DFT results

Ru(0001), with a full layer of H in fcc hollows, reaction SiMe3(NMe2) → C5H14NSi* + H* (by C-H scission; SiMe3(NMe2) = (dimethylamino)trimethylsilane), 1.01 nm² cell
functional: rev-vdW-DF2//r2SCAN+rVV10
remark: not checked against measurements
final-state energy with products adsorbed, relative to reactants at infinite separation: 0.46 eV

clean (110) facet of Mo, reaction MoF6 → MoF4* + F* + F*, 1.12 nm² supercell
functional: optB88-vdW//r2SCAN+rVV10
remark: not checked against measurements
reaction energy from the separated reactants to the adsorbed products, with the surface annealed: -5.40 eV